formula & space group & case & functional & remark & result \\
\hline
reaction between adsorbed cyclo[C(C(C)(CH))CHCHC(CH₂)CHCH] and adsorbed O that yields adsorbed cyclo[C(C(C)₂)CHCHC(CH₂)CHCH] and OH on Ru(0001) & - & - & optB88-vdW//rev-vdW-DF2 & not checked against measurements & reaction energy (each species adsorbed separately) 0.65 eV \\
Σ55 (9-52)[11-2] symmetric tilt grain boundary in fcc Cu & - & - & r²SCAN & may depend on the cell's size & radius of the largest interstitial hole, to the nearest nucleus 1.95 Å \\
α-quartz SiO2 & P3221 & Zr on Si's site next to interstitial O, charge +2, spin 1, about C1 symmetry & HSE & such values missed their lab check; not corrected for spin contamination & zero-field splitting D (spin-spin part only) 59285 MHz; size of the zero-field splitting E (spin-spin part only) 274 MHz \\
the reaction Al(CH3)2* + TaCl5* → Al(CH3)2Cl* + TaCl4* on Al-terminated Al3Ta(110) & - & - & harmonic transition-state theory on rev-vdW-DF2 & this method missed its lab check on barriers & log10 of the forward rate constant in s⁻¹ (200 °C, per site at unit coverages) 12.1; log10 of the forward rate constant in s⁻¹ (300 °C, per site at unit coverages) 12.1; log10 of the forward rate constant in s⁻¹ (400 °C, per site at unit coverages) 12.1 \\